Simulation summary

α-aluminum oxide [R-3c, no. 167], zirconium–hafnium complex (Zr_{Al}–Hf_{Al}), ground-state configuration in each charge state by HSE06 (remark: its two charges lie on unlike sites or axes; not checked against measurements) => transition level above valence band (0/-1) 6.79 eV, pressure coefficient of the transition level's height above the valence band (0/-1) 21 meV/GPa, pressure coefficient of the transition level's depth below the conduction band (0/-1) 30 meV/GPa
bilayer of GaSe-type GaInS2 (S-In-Ga-S from the bottom) on GaSe-type GaInS2 (S-Ga-In-S from the bottom) in AbbA AccA stacking, site letters run upward through the stack, cations lowercase and anions uppercase by r2SCAN+rVV10 (remark: not checked against measurements) => energy relative to AbbA BaaB stacking 69.45 meV per unit cell, interlayer spacing between the facing atomic planes 3.717 Å
fully OH-covered Si-face 4H-SiC(0001) surface (one OH on each surface Si), band of the Si-O stretch of OH bonded to Si (the higher in wavenumber of 2 such; one mode per cell) at the reacting site before the step O-H* + Hf(NMe2)4 → O-Hf(NMe2)3* + HNMe2, in-plane cell area of 1.0 nm² by r2SCAN+rVV10 (remark: not checked against measurements; an idealized termination) => infrared intensity (per cell, field normal to the surface) 230 km/mol
unsupported 6-cation-layer (100) slab cleaved from ferroelectric o-HfO2 (Pca21), polar c axis, 1×2 surface cell (51 Å²), unpassivated, 2 Lu_Hf + 1 V_O per cell, Lu in the surface cation layer by r2SCAN+rVV10 (remark: not checked against measurements; the doped film is only metastable) => mean change on doping in the bond vectors of cation layer 1 (counted from the face near the dopants) 0.50 Å, mean change on doping in the bond vectors of cation layer 2 (counted from the face near the dopants) 0.14 Å, mean change on doping in the bond vectors of cation layer 3 (counted from the face near the dopants) 0.04 Å, mean change on doping in the bond vectors of cation layer 4 (counted from the face near the dopants) 0.01 Å, mean change on doping in the bond vectors of cation layer 5 (counted from the face near the dopants) 0.01 Å, mean change on doping in the bond vectors of cation layer 6 (counted from the face near the dopants) 0.00 Å
amorphous oxide of In and Ga in the atomic ratio 1:5, O atom (bonded to 3 Ga; 3.57 Å from the defect) at interstitial H (charge -1; as H on metal; nearest metals Ga at 1.6 Å, Ga at 2.3 Å, Ga at 2.4 Å, Ga at 2.8 Å and Ga at 3.0 Å) by r²SCAN (remark: not checked against measurements; a learned potential made the glass; usually not the lowest form at this charge; without the cell's charged background, about 0.2 eV higher per unit of positive charge; with the core hole its sign may differ) => initial-state O 1s binding-energy shift (relative to its element's mean in the defect-free film) 0.38 eV, initial-state O 1s binding-energy shift (relative to the same atom without the defect) -0.07 eV
bare GaN(10-10) surface, ordered monolayer of the thiol C12H10S (R-SH → RS* + H*, R = biphenyl-4-yl, H* on a surface anion), packing density 3.04 molecules/nm², 1 per supercell by rev-vdW-DF2 (remark: this kind of calculation missed its lab check; such changes were mostly too negative) => change in work function on coating (the step in the vacuum level, with no band bending) -0.71 eV
amorphous InGaZnO4 with a surface OH density of 6.9 nm⁻², band of the W-F stretch of F bonded to W (one mode per cell) at the reacting site after the step O-WF5* + H2O → O-WF4(OH)* + HF (earlier: WF6 binds at O-H and loses F as HF), in-plane cell area of 1.2 nm² by r2SCAN+rVV10 (remark: not checked against measurements; one small patch, and a learned potential made the glass; the product may have lower forms) => infrared intensity (per cell, field normal to the surface) 39 km/mol
diffusion of the pair of substitutional P and a vacancy on Si sites along the coincidence interface of tetragonal MoSi2(110) with Ti-terminated TiN(111), 4:9 coincidence cell, rotation angle 0.1°, TiN strained by 0.9% and 0.6% by RPBE (remark: the same calculation in r2SCAN missed its lab check; an idealized interface) => migration barrier (along [-111]) 1.95 eV, migration barrier (in the plane, perpendicular to [-111]) 1.95 eV, migration barrier in the easiest direction minus the bulk's 1.18 eV, migration barrier in the easiest direction minus the bulk's, plus the segregation energy -0.17 eV
product complex of the gas-phase protolysis MoHCp(CO)3 + CH3OH → MoH(CH3O)(CO)3 + CpH, spin singlet by ωB97X-D3(BJ) => H-C distance (bond that the reaction forms) 1.10 Å, H-C Mayer bond order (bond that the reaction forms) 0.93
CH3CH2CH3* → CH3CH2CH2* + H* on the Si-terminated Mo5Si3(110) surface by harmonic transition-state theory on optB88-vdW//rev-vdW-DF2 (remark: the same calculation in rev-vdW-DF2 missed its lab check on barriers) => log10 of the forward rate constant in s⁻¹ (200 °C) 0.6, log10 of the forward rate constant in s⁻¹ (300 °C) 2.5, log10 of the forward rate constant in s⁻¹ (400 °C) 3.8, log10 of the backward rate constant in s⁻¹ (300 °C, per site at unit coverages) 1.6, log10 of the reaction probability per collision from the gas (300 °C) -9.2
initially bare Mo(110), then modified (added N: 4.8 per nm²), recoil ejection of Mo from the surface, kick along the outward normal to the Mo atom, which has 10 Mo-Mo and 2 Mo-N bonds to the surface and lies 0.94 Å below the highest atom, 0.84 nm² cell at 0 K, one trajectory after a recoil of 10.45 eV by r2SCAN molecular dynamics => kinetic energy of the Mo along the normal (at 13.08 fs) 9.03 eV, kinetic energy of the Mo along the normal (at 23.96 fs) 7.88 eV, kinetic energy of the Mo along the normal (at 37.92 fs) 6.73 eV, kinetic energy of the Mo along the normal (at 50.6 fs) 5.54 eV, kinetic energy of the Mo along the normal (at 67.28 fs) 4.15 eV, kinetic energy of the Mo along the normal (at 86.92 fs) 2.91 eV
SnO2 glass, reaction Sn-O + H2 → Sn-H + H-O of one molecule with one Sn-O bond, at one 1.93 Å bond picked for a low transition state and for a low product, with the attacked Sn bonded to 5 O, and the leaving O to 2 Sn at an angle of 128° to the bond, before the molecule comes by r2SCAN+rVV10 (remark: a learned potential made the glass) => Bader charge of the attacked Sn 2.50 e, Bader charge of the leaving O -1.23 e